{"compound": "IrPd2NiGe2", "space_group": "P-4m2, #115", "system": "uniaxial strain ∥ [100]: +2.4%", "method": "MACE-MPA-0 (machine-learned potential)", "energy relative to the unstrained cell [meV/atom]": 1.525, "uniaxial stress, positive in tension [GPa]": 1.402}
{"compound": "GaAlAsSb", "space_group": "Pmm2", "system": "-2.25% uniaxial strain along [100]", "method": "PET-OMat-S+D3(BJ) (machine-learned potential)", "energy relative to the unstrained cell [meV/atom]": 3.888, "uniaxial stress, positive in tension [GPa]": -2.152}